Calculated properties

formula, case, theory, remark, ¹⁷O C_Q [MHz], asymmetry ηQ of the quadrupole coupling tensor
non-crystalline InGaZnO4 formed by cooling at 3 kelvin per picosecond, "O atom (bonded to 1 In, 2 Ga and 1 Zn at 1.84 to 2.22 Å), quenched structure 4, no defects", r2SCAN meta-GGA, such values missed their lab check; a learned potential made the glass, 1.93, 0.52